TiVO4 (#65) by LDA+U -> net magnetic moment μ 0.17 μ_B/atom
V2NbMoO8 (#65), ε_biax = +2% in the (100) plane by PBE -> net magnetic moment μ 0.37 μ_B/atom